Computed values

monoclinic Sb₂OSe₂ in C2/m, monoclinic by vdW-DF3-opt2 => formation energy -0.63 eV/atom
tetragonal GdCoRuGe₂ in I4̄m2, tetragonal by r2SCAN => density 9.12 g/cm³, energy above competing phases 17 meV/atom, cohesive energy 5.15 eV/atom, states at Fermi level 0.39 per eV per atom
trigonal Sr₂TeCl₂ in P3̄m1, trigonal by HSE06 => calculated band gap 3.88 eV
rhombohedral KLaTe₂ in R3̄m, rhombohedral by r2SCAN => density 4.58 g/cm³, energy above competing phases -110 meV/atom, cohesive energy 4.10 eV/atom
monoclinic BiZnO₂Cl in P2₁/m, monoclinic by r2SCAN => magnetic moment 0.00 μB/atom
hexagonal LaRhIn in P6̄2m, hexagonal, spin-paired calculation by r2SCAN => volume 23.2 Å³/atom
trigonal AlGeO₃ in P3̄1m, trigonal by HSE06 => bulk modulus in HSE06 148 GPa, shear modulus in HSE06 78 GPa, Young's modulus in HSE06 200 GPa
rhombohedral ordered ZnTe₀.₅Se₀.₅ in R3m, rhombohedral, (112̄0)-oriented surface by r2SCAN+rVV10 => ionization potential 5.53 eV
sulvanite-type Cu₃VTe₄ in P4̄3m, cubic by r2SCAN+rVV10 => shear modulus 22.2 GPa, Young's modulus 56 GPa
trigonal Ti₂VC₃ in P3̄m1, trigonal by r2SCAN => calculated band gap 0.00 eV
orthorhombic Mg₂FeO₂(BO₃) in Pbam, orthorhombic by HSE06 => calculated band gap 3.41 eV
LiNbO2 in P63/mmc by G0W0 with the Bethe-Salpeter equation (from r2SCAN) => calculated optical gap by G0W0 and the Bethe-Salpeter equation 2.33 eV, energy of the lowest direct exciton by G0W0 and the Bethe-Salpeter equation 2.33 eV, calculated binding energy of the exciton that the optical gap counts 0.17 eV
rhombohedral Sc₄P₃Te in R3̄m, rhombohedral by r2SCAN => formation energy -1.65 eV/atom
monoclinic B₈O in Cm, monoclinic by HSE06 => calculated band gap 3.15 eV
orthorhombic Tb₂Rh₃Ga₅ in Ibam, orthorhombic by r2SCAN => formation energy -0.88 eV/atom
tetragonal CaInP in P4/nmm, tetragonal by r2SCAN+rVV10 => magnetic moment 0.00 μB/atom
cubic ordered Ba₀.₅Sr₀.₅O in Fd3̄m, cubic by r2SCAN => density 5.56 g/cm³, energy above competing phases 23 meV/atom, cohesive energy 5.21 eV/atom
monoclinic KNa₃WO₅ in C2/m, monoclinic by r2SCAN => magnetic moment 0.00 μB/atom
tetragonal Pd₁₅PtCd₄ in P4/mmm, tetragonal, (100)-oriented surface by r2SCAN => surface energy 1.54 J/m2
BaBiF5 in C2/c by HSE06 => calculated band gap 5.90 eV
AgIn2SbTe2 in I-4m2 by r2SCAN+rVV10 => density 5.84 g/cm³, energy above competing phases 17 meV/atom, cohesive energy 2.99 eV/atom
Mn2Be3B2 in C2/m by r2SCAN => formation energy -0.30 eV/atom
Cs2LiYBr6 in Fm-3m by HSE06 => calculated band gap 5.28 eV [experimental value: band gap = 5.7 eV]
Dy5Ni2Sb in I4/mcm by PBEsol+DMFT at 600 K with a fixed double counting, paramagnetic (remark: 4f levels left out; 4f moments left out) => paramagnet's gap by DMFT 0.0 eV, mass enhancement by DMFT 1.05, electronic heat capacity coefficient γ by DMFT, per formula unit 17.1 mJ/(mol K²), largest instantaneous local moment along one axis by DMFT 1.03 μB, paramagnet's largest lasting local moment along one axis by DMFT 0.05 μB
AgMnAs2O7 in C2 by r2SCAN+U (remark: the magnetic order is undecided) => magnetic moment 0.00 μB/atom
monoclinic Ga₂Se₅ in C2/m, monoclinic, (201̄)-oriented surface by r2SCAN+rVV10 => ionization potential 5.52 eV
orthorhombic CuP₄Se₄I in Cmce, orthorhombic by HSE06, with r2SCAN's spin-orbit correction => calculated band gap in the cell 2.39 eV
tetragonal AgAlGeSe₄ in I4̄, tetragonal by G0W0 with the Wannier-Mott model (from r2SCAN) (remark: with the binding by the Wannier-Mott model) => energy of the lowest direct exciton by G0W0 and the Bethe-Salpeter equation 2.74 eV
Zr2ZnN in Cmcm by r2SCAN => magnetic moment 0.00 μB/atom
orthorhombic ScZr₂N in Cmmm, orthorhombic by PBEsol => bulk modulus 109 GPa
monoclinic AgCdInS₃ in Cm, monoclinic by r2SCAN+rVV10 => density 4.86 g/cm³, energy above competing phases 20 meV/atom, cohesive energy 3.34 eV/atom
Fe13Pt3 in Pm-3m, (210) surface by r2SCAN => surface energy 2.43 J/m2